crystal, symmetry, method, cell volume per atom [Å3/atom]
tetragonal HfZr2Ni3, "P4/mmm, tetragonal", MS0, 15.9